When tetragonal Ir2Zr2Si (space group I4/mmm) (spin-restricted) is calculated with DFT-r2SCAN, the cell volume per atom is 19.7 Å3/atom.